DFT results

harmonic transition-state theory on optB88-vdW//rev-vdW-DF2 run on the reaction AlH(CH3)I* → AlHI* + CH3* on Al-terminated θ-CuAl2(001) (remark: the same calculation in rev-vdW-DF2 missed its lab check on barriers) finished: lg(k_fwd/s⁻¹) at 200 °C = 5.5, lg(k_fwd/s⁻¹) at 300 °C = 6.6, lg(k_fwd/s⁻¹) at 400 °C = 7.4, base-10 logarithm of the per-site reverse rate constant in s⁻¹ at 300 °C and unit coverages = 8.7, log10 of the reactive uptake coefficient per gas-surface collision at T = 300 °C = 0.0
HSE06 run on oxygen interstitial (O_i) in a-In-Ga-Zn-O with In:Ga:Zn = 1:3:2, at a site where it rests at charge 0 as a peroxide ion, with O bonded to Ga at 1.88 Å, Zn at 2.08 Å, and O bonded to Ga at 1.84 Å, Fermi level at the conduction band minimum, against ½O2 (remark: a learned potential made the glass; not checked against measurements, and a related check on crystals missed; one site in one model) finished: formation energy in charge state 0 = 1.27 eV, formation energy in charge state -2 = -1.34 eV
r2SCAN run on ReBe2 in #194 (remark: not checked against measurements) finished: square of the intraband plasma energy along the a axis = 28.4 eV², cc component of the squared intraband plasma frequency, (ħω_p,cc)² = 43.3 eV²
scalar-relativistic PBE0 run on Si–Kr pair (neutral atoms, isolated), for the lowest-energy unrestricted determinant found (remark: unlike r2SCAN's) finished: N_α − N_β at R = 0.6 Å = 2, N_α − N_β at R = 0.7 Å = 2